Simulation summary

Q: What does r2SCAN meta-GGA give for La2Co2Sn (Cmmm, #65)?
A: The mean Bader basin volume (La) is 23.2 Å³, the mean Bader basin volume (Co) is 19.0 Å³ and the mean Bader basin volume (Sn) is 34.3 Å³.

Task: estimate the r2SCAN meta-GGA result for Gd3In5O12 (Ia-3d, #230).
Answer: mean Bader basin volume (Gd) 14.5 Å³, mean Bader basin volume (In) 13.6 Å³ and mean Bader basin volume (O) 14.1 Å³

Q: What does r2SCAN meta-GGA give for NbW2Mo8 (C2/m, #12)?
A: The mean Bader basin volume (Nb) is 14.0 Å³, the mean Bader basin volume (W) is 17.0 Å³ and the mean Bader basin volume (Mo) is 15.8 Å³.

Task: estimate the r²SCAN+rVV10 result for Mg2In5Bi5 (C2/m).
Answer: mean Bader basin volume (Mg) 8.9 Å³, mean Bader basin volume (In) 27.9 Å³ and mean Bader basin volume (Bi) 39.7 Å³

Q: What does r2SCAN meta-GGA give for Mn3Ir (P2_1/m, #11)?
A: The mean Bader basin volume (Mn) is 11.6 Å³ and the mean Bader basin volume (Ir) is 21.2 Å³.

Task: estimate the r²SCAN+rVV10 result for Hg3SnTe2Cl6 (C2/m, #12).
Answer: mean Bader basin volume (Hg) 28.2 Å³, mean Bader basin volume (Sn) 12.4 Å³, mean Bader basin volume (Te) 35.8 Å³ and mean Bader basin volume (Cl) 29.9 Å³

Q: What does r2SCAN meta-GGA give for L12 NiPt3 (Pm-3m)?
A: The mean Bader basin volume (Ni) is 9.8 Å³ and the mean Bader basin volume (Pt) is 15.8 Å³.

Q: What does r²SCAN+U give for MgCoSnO4 (Imma, #74)?
A: The mean Bader basin volume (Mg) is 5.5 Å³, the mean Bader basin volume (Co) is 9.2 Å³, the mean Bader basin volume (Sn) is 9.7 Å³ and the mean Bader basin volume (O) is 14.3 Å³.

Task: estimate the r2SCAN meta-GGA result for K2P2O5F2 (C2/c, #15).
Answer: mean Bader basin volume (K) 19.9 Å³, mean Bader basin volume (P) 3.0 Å³, mean Bader basin volume (O) 18.5 Å³ and mean Bader basin volume (F) 16.6 Å³

Task: estimate the r²SCAN+U result for Li21Fe4O16 (C2).
Answer: mean Bader basin volume (Li) 3.0 Å³, mean Bader basin volume (Fe) 10.9 Å³ and mean Bader basin volume (O) 17.6 Å³

Q: What does r²SCAN+rVV10 give for RbTlSiTe2S (C2/m, #12)?
A: The mean Bader basin volume (Rb) is 29.5 Å³, the mean Bader basin volume (Tl) is 33.5 Å³, the mean Bader basin volume (Si) is 11.3 Å³, the mean Bader basin volume (Te) is 47.7 Å³ and the mean Bader basin volume (S) is 33.6 Å³.

Task: estimate the r2SCAN meta-GGA result for Sc12TiIn3 (P4/mmm, #123).
Answer: mean Bader basin volume (Sc) 17.2 Å³, mean Bader basin volume (Ti) 38.9 Å³ and mean Bader basin volume (In) 40.2 Å³

Q: What does r2SCAN meta-GGA give for VNiSb2 (Pnma, #62)?
A: The mean Bader basin volume (V) is 12.2 Å³, the mean Bader basin volume (Ni) is 13.8 Å³ and the mean Bader basin volume (Sb) is 23.7 Å³.

Q: What does r2SCAN meta-GGA give for Ti2Pt3Zn (C2/m, #12)?
A: The mean Bader basin volume (Ti) is 9.4 Å³, the mean Bader basin volume (Pt) is 19.8 Å³ and the mean Bader basin volume (Zn) is 11.3 Å³.

Task: estimate the r2SCAN meta-GGA result for Sc2TiAl3 (Imma, #74).
Answer: mean Bader basin volume (Sc) 12.5 Å³, mean Bader basin volume (Ti) 13.9 Å³ and mean Bader basin volume (Al) 23.4 Å³

Q: What does r2SCAN meta-GGA give for NaAuF5 (P-1)?
A: The mean Bader basin volume (Na) is 8.6 Å³, the mean Bader basin volume (Au) is 15.1 Å³ and the mean Bader basin volume (F) is 15.1 Å³.

Q: What does r²SCAN+U give for AmTiSi3O9 (P-6c2, #188)?
A: The mean Bader basin volume (Am) is 22.9 Å³, the mean Bader basin volume (Ti) is 7.0 Å³, the mean Bader basin volume (Si) is 2.8 Å³ and the mean Bader basin volume (O) is 15.5 Å³.

Q: What does r2SCAN meta-GGA give for Dy3Ga5 (Pnma, #62)?
A: The mean Bader basin volume (Dy) is 17.9 Å³ and the mean Bader basin volume (Ga) is 22.6 Å³.

Q: What does r2SCAN meta-GGA give for Pr3Al4Si6 (P-3m1, #164)?
A: The mean Bader basin volume (Pr) is 21.5 Å³, the mean Bader basin volume (Al) is 8.4 Å³ and the mean Bader basin volume (Si) is 29.6 Å³.

Task: estimate the r2SCAN meta-GGA result for SnNb5Se8 (C2/m, #12).
Answer: mean Bader basin volume (Sn) 26.0 Å³, mean Bader basin volume (Nb) 14.4 Å³ and mean Bader basin volume (Se) 24.5 Å³

Q: What does r²SCAN+rVV10 give for BaHfSe3 (Cmcm, #63)?
A: The mean Bader basin volume (Ba) is 28.8 Å³, the mean Bader basin volume (Hf) is 13.0 Å³ and the mean Bader basin volume (Se) is 34.8 Å³.

Q: What does r²SCAN+U give for PaZrMoO6 (P-31c, #163)?
A: The mean Bader basin volume (Pa) is 15.8 Å³, the mean Bader basin volume (Zr) is 10.2 Å³, the mean Bader basin volume (Mo) is 13.5 Å³ and the mean Bader basin volume (O) is 13.2 Å³.

Task: estimate the r2SCAN meta-GGA result for Ca5Pt2Sn (I4/mcm, #140).
Answer: mean Bader basin volume (Ca) 16.2 Å³, mean Bader basin volume (Pt) 38.6 Å³ and mean Bader basin volume (Sn) 62.6 Å³

Task: estimate the r2SCAN meta-GGA result for Ti5Ru4Ir (P4/mmm, #123).
Answer: mean Bader basin volume (Ti) 9.0 Å³, mean Bader basin volume (Ru) 19.6 Å³ and mean Bader basin volume (Ir) 21.1 Å³

Task: estimate the r2SCAN meta-GGA result for La2Ni4Ga3Ge (P-4m2, #115).
Answer: mean Bader basin volume (La) 20.9 Å³, mean Bader basin volume (Ni) 15.8 Å³, mean Bader basin volume (Ga) 16.5 Å³ and mean Bader basin volume (Ge) 18.3 Å³

Q: What does r2SCAN meta-GGA give for RbNa4Ag3F12 (Im-3, #204)?
A: The mean Bader basin volume (Rb) is 23.9 Å³, the mean Bader basin volume (Na) is 7.7 Å³, the mean Bader basin volume (Ag) is 16.4 Å³ and the mean Bader basin volume (F) is 15.0 Å³.

Q: What does r2SCAN meta-GGA give for Pb2OClF (Cmme, #67)?
A: The mean Bader basin volume (Pb) is 23.2 Å³, the mean Bader basin volume (O) is 13.8 Å³, the mean Bader basin volume (Cl) is 30.8 Å³ and the mean Bader basin volume (F) is 14.2 Å³.

Task: estimate the r²SCAN+rVV10 result for Ba2ZnAsP (Pmmn, #59).
Answer: mean Bader basin volume (Ba) 28.2 Å³, mean Bader basin volume (Zn) 17.6 Å³, mean Bader basin volume (As) 39.0 Å³ and mean Bader basin volume (P) 34.5 Å³

Q: What does r2SCAN meta-GGA give for LaIrGe (P2_13, #198)?
A: The mean Bader basin volume (La) is 22.7 Å³, the mean Bader basin volume (Ir) is 26.9 Å³ and the mean Bader basin volume (Ge) is 19.3 Å³.

Task: estimate the r²SCAN+rVV10 result for Li3CeTh2Te6 (C2/m, #12).
Answer: mean Bader basin volume (Li) 4.2 Å³, mean Bader basin volume (Ce) 23.1 Å³, mean Bader basin volume (Th) 25.0 Å³ and mean Bader basin volume (Te) 44.9 Å³

Q: What does r2SCAN meta-GGA give for ZnIrNbO6 (P4_2nm, #102)?
A: The mean Bader basin volume (Zn) is 8.7 Å³, the mean Bader basin volume (Ir) is 11.2 Å³, the mean Bader basin volume (Nb) is 9.1 Å³ and the mean Bader basin volume (O) is 11.9 Å³.

Task: estimate the r²SCAN+rVV10 result for SrGeF4 (P4/nmm, #129).
Answer: mean Bader basin volume (Sr) 16.0 Å³, mean Bader basin volume (Ge) 16.8 Å³ and mean Bader basin volume (F) 12.9 Å³